DFT (r2SCAN) predicts that Th6AsP2S3 (C2/m) has a reflectivity for light of wavelength 450 nm of 14 %, a reflectivity for light of wavelength 550 nm of 47 %, a reflectivity for light of wavelength 633 nm of 65 % and a reflectivity for light of wavelength 650 nm of 66 %.